- O-covered Au(111) at a coverage of 20.6 O atoms/nm², starting from the clean surface, removal of one surface atom as AuO(g), A = 0.87 nm² per surface cell: rev-vdW-DF2//r²SCAN+rVV10 (remark: not checked against measurements; a rebuilt layer, which a real surface needn't reach; an upper bound) lowest-energy removal cost among the sites examined, any ligands taken off the surface 4.86 eV
- Br-terminated Si(100)-(2×1), one Br per dimer atom, after substituting F for 1.7 Br per nm², removal of one surface atom as SiF(g), A = 1.18 nm² per surface cell: r²SCAN+rVV10 (remark: not checked against measurements; an upper bound) lowest-energy removal cost among the sites examined, any ligands taken off the surface 6.20 eV
- initially clean a-Al$_{2}$O$_{3}$ after O → 2 Cl exchange at 5.4 O sites per nm², removal of one surface atom as AlCl3(g), A = 1.11 nm² per surface cell: rev-vdW-DF2//r²SCAN+rVV10 (remark: not checked against measurements; a rebuilt layer, which a real surface needn't reach; an upper bound; one patch of a glass that a learned potential made) lowest-energy removal cost among the sites examined, any ligands taken off the surface 2.37 eV
- Ge(100)-(2×1), with one OH and one H on each dimer, and every OH on the same side of the row, after replacing 3.1 OH per nm² by Cl, removal of one surface atom as GeCl2(g), 1.28 nm² cell: RPBE//r²SCAN+rVV10 (remark: not checked against measurements; an upper bound) lowest-energy removal cost among the sites examined, any ligands taken off the surface 2.96 eV
- tetragonal SrTiO$_{3}$(001) with TiO$_{2}$ termination, initially bare, after uptake of 14.9 HCl/nm², removal of one surface atom as TiCl4(g), A = 1.21 nm² per surface cell: r²SCAN+rVV10 (remark: not checked against measurements; a rebuilt layer, which a real surface needn't reach; an upper bound) lowest-energy removal cost among the sites examined, any ligands taken off the surface 2.57 eV
- initially unpassivated GaAs(110) with fluorine adsorbed to an areal density of 5.9 atoms/nm², removal of one surface atom as GaF(g), A = 1.35 nm² per surface cell: HSE06//r²SCAN+rVV10 (remark: not checked against measurements; a rebuilt layer, which a real surface needn't reach; an upper bound) lowest-energy removal cost among the sites examined, any ligands taken off the surface 2.23 eV
- initially unpassivated InP(110) with bromine adsorbed to an areal density of 12.2 atoms/nm², removal of one surface atom as PBr3(g), A = 1.47 nm² per surface cell: RPBE//r²SCAN+rVV10 (remark: not checked against measurements; a rebuilt layer, which a real surface needn't reach; an upper bound) lowest-energy removal cost among the sites examined, any ligands taken off the surface 1.52 eV
- initially bare Si0.5Ge0.5(100), with buckled dimers (p(2×2)), after adsorbing 13.1 Br per nm², removal of one surface atom as SiBr3(g), 1.23 nm² cell: RPBE//r²SCAN+rVV10 (remark: not checked against measurements; a rebuilt layer, which a real surface needn't reach; an upper bound; one random arrangement of the alloy) lowest-energy removal cost among the sites examined, any ligands taken off the surface 0.96 eV
- F-covered Nb(110) at a coverage of 9.8 F atoms/nm², starting from the clean surface, removal of one surface atom as NbF5(g), A = 0.92 nm² per surface cell: RPBE//r²SCAN+rVV10 (remark: not checked against measurements; an upper bound) lowest-energy removal cost among the sites examined, any ligands taken off the surface 5.22 eV
- Br-substituted rutile GeO$_{2}$(110) (initially bare, 2.8 O/nm² replaced, 2 Br per O), removal of one surface atom as GeBr4(g), A = 1.07 nm² per surface cell: rev-vdW-DF2//r²SCAN+rVV10 (remark: not checked against measurements; an upper bound; sensitive to the slab's thickness) lowest-energy removal cost among the sites examined, any ligands taken off the surface 1.60 eV
- beta-Si$_{3}$N$_{4}$(0001) initially bearing 6.0 × 10¹⁴ F/cm² and 6.0 × 10¹⁴ NH/cm², with one N replaced by 3 F at each of 1.3 × 10¹⁴ sites/cm², removal of one surface atom as SiF4(g), A = 1.50 nm² per surface cell: RPBE//r²SCAN+rVV10 (remark: not checked against measurements; a rebuilt layer, which a real surface needn't reach; an upper bound) lowest-energy removal cost among the sites examined, any ligands taken off the surface 2.90 eV
- initially bare Cu$_{2}$O(111) with 2.4 O per nm² removed and 2 Cl put in place of each, removal of one surface atom as CuCl(g), A = 1.24 nm² per surface cell: RPBE//r²SCAN+rVV10 (remark: not checked against measurements; a rebuilt layer, which a real surface needn't reach; an upper bound; its electronic state is in doubt) lowest-energy removal cost among the sites examined, any ligands taken off the surface 1.56 eV
- H-covered Ag(111) at a coverage of 1.2 H atoms/nm², starting from the clean surface, removal of one surface atom as Ag(g), A = 0.86 nm² per surface cell: RPBE//r²SCAN+rVV10 (remark: not checked against measurements; an upper bound) lowest-energy removal cost among the sites examined, any ligands taken off the surface 2.29 eV
- 4H-SiC(11-20) with 0.9 O per nm² adsorbed onto the initially bare surface, removal of one surface atom as SiO(g), A = 1.07 nm² per surface cell: RPBE//r²SCAN+rVV10 (remark: not checked against measurements; a rebuilt layer, which a real surface needn't reach; an upper bound; this coverage is unstable against its neighbours, or a lower structure was missed) lowest-energy removal cost among the sites examined, any ligands taken off the surface 3.87 eV
- initially bare monoclinic WO3(001), after adsorbing 5.5 HBr per nm², removal of one surface atom as WO2Br2(g), 1.08 nm² cell: r²SCAN+rVV10 (remark: not checked against measurements; an upper bound) lowest-energy removal cost among the sites examined, any ligands taken off the surface 4.52 eV
- Cl-covered Pd(111) at a coverage of 7.6 Cl atoms/nm², starting from the clean surface, removal of one surface atom as Pd(g), A = 0.79 nm² per surface cell: r²SCAN+rVV10 (remark: not checked against measurements; an upper bound; its electronic state is in doubt; r2SCAN+rVV10's magnetism here may be an artefact) lowest-energy removal cost among the sites examined, any ligands taken off the surface 4.84 eV